We ran rev-vdW-DF2 on a single Fe atom adsorbed on Ru(0001) with a monolayer of H in the fcc hollow sites (remark: the same calculation in r2SCAN+rVV10 missed its lab check on metal adatoms) and found that its adsorption energy from the free atom (negative if bound) is -3.322 eV.